Simulation summary

* amorphous SiO2 film surface with an areal OH density of 4.1/nm², reaction O-H* + Ru(tmm)(CO)3 → O-Ru(CO)3(tmm·H)* (Ru(tmm)(CO)3 = tricarbonyl(trimethylenemethane)ruthenium) at a full inhibitor layer of butyltrihydroxysilane (bound by Si(nBu)(OH)3 + H* → SiC4H11O2* + H2O; 2.8 per nm²), less one molecule per cell,, 1.45 nm² surface unit cell: r2SCAN+rVV10 (remark: not checked against measurements; one patch of a glass that a learned potential made; the slab has a lower form) transition-state energy (relative to the separated reactants) 0.33 eV, activation barrier (from the adsorbed state) 0.99 eV, shift of the transition-state energy by the inhibitor (inhibited less uninhibited surface, each at its best site) 0.16 eV, reaction energy (from the separated reactants to the adsorbed products) -0.68 eV
* bare Ru(0001) surface, reaction Ta(NMe2)5 → C10H29N5Ta* + H* (by C-H scission; Ta(NMe2)5 = pentakis(dimethylamido)tantalum) at a full inhibitor layer of butanethiol (bound by BuSH → C4H9S* + ½ H2; 5.7 per nm²), less one molecule per cell,, 1.57 nm² surface unit cell: optB88-vdW//r2SCAN+rVV10 (remark: not checked against measurements; from a constrained structure, not a true saddle) transition-state energy (relative to the separated reactants) 3.76 eV, activation barrier (from the adsorbed state) 4.73 eV, shift of the transition-state energy by the inhibitor (inhibited less uninhibited surface, each at its best site) 5.07 eV
* amorphous Al2O3 film surface with an areal OH density of 7.2/nm², reaction O-H* + HfCl4 → O-HfCl3* + HCl at a full inhibitor layer of aniline (bound by aniline + OH* → C6H6N* + H2O; 4.5 per nm²), 1.11 nm² surface unit cell: HSE06-D3(BJ)//r2SCAN+rVV10 (remark: not checked against measurements; from a constrained structure, not a true saddle; one patch of a glass that a learned potential made; other bonds change too; the slab has a lower form) transition-state energy (relative to the separated reactants) 4.57 eV, activation barrier (from the adsorbed state) 5.01 eV, shift of the transition-state energy by the inhibitor (inhibited less uninhibited surface, each at its best site) 6.45 eV
* a-Si3N4 with an areal density of 4.3 per nm² for NH2 and 4.3 per nm² for NH, reaction [C2H3O2]* + Ru(dmbd)(CO)3 → [C2H3O2]Ru(dmbd)(CO)2* + CO (Ru(dmbd)(CO)3 = tricarbonyl(2,3-dimethylbutadiene)ruthenium) at a full inhibitor layer of acetic acid (bound by AcOH + NH2* → C2H3O2* + NH3; 4.3 per nm²), less one molecule per cell,, 1.16 nm² surface unit cell: rev-vdW-DF2//r2SCAN+rVV10 (remark: not checked against measurements; an unconfirmed saddle; its edge-sharing tetrahedra may be unusually reactive; one patch of a glass that a learned potential made; the slab has a lower form) transition-state energy (relative to the separated reactants) 1.14 eV, activation barrier (from the adsorbed state) 1.82 eV
* amorphous HfO2 with 6.7 OH per nm², reaction C4H10O3P* + H2O → BuPO3H2 + OH* at a full inhibitor layer of butylphosphonic acid (bound by BuPO3H2 + OH* → PC4H10O3* + H2O; 3.3 per nm²), 1.19 nm² cell: rev-vdW-DF2//r2SCAN+rVV10 (remark: r2SCAN+rVV10 missed its lab check on layers' densities and losses; one patch of a glass that a learned potential made; the saddle may be that of another motion) transition-state energy (relative to the separated reactants) 0.15 eV
* bare W(110), reaction Zr(NMe2)4 → C8H23N4Zr* + H* (by C-H scission; Zr(NMe2)4 = tetrakis(dimethylamido)zirconium) at a full inhibitor layer of acetic acid (bound by AcOH → C2H3O2* + ½ H2; 7.4 per nm²), 1.48 nm² cell: rev-vdW-DF2//r2SCAN+rVV10 (remark: not checked against measurements; the inhibitors move aside, over an unknown barrier) transition-state energy (relative to the separated reactants) 2.39 eV, activation barrier (from the adsorbed state) 2.90 eV, shift of the transition-state energy by the inhibitor (inhibited less uninhibited surface, each at its best site) 5.60 eV, reaction energy (from the separated reactants to the adsorbed products) 1.22 eV
* bare Cu(111) surface, reaction Ru(EtCp)2 → C14H17Ru* + H* (by C-H scission; Ru(EtCp)2 = bis(ethylcyclopentadienyl)ruthenium) at a full inhibitor layer of hexafluoroacetylacetone (enol) (bound by Hhfac → C5HO2F6* + ½ H2; 2.7 per nm²), 1.48 nm² surface unit cell: rev-vdW-DF2//r2SCAN+rVV10 (remark: not checked against measurements; the inhibitors move aside, over an unknown barrier) transition-state energy (relative to the separated reactants) 1.22 eV, activation barrier (from the adsorbed state) 1.66 eV, shift of the transition-state energy by the inhibitor (inhibited less uninhibited surface, each at its best site) 0.88 eV, reaction energy (from the separated reactants to the adsorbed products) 0.72 eV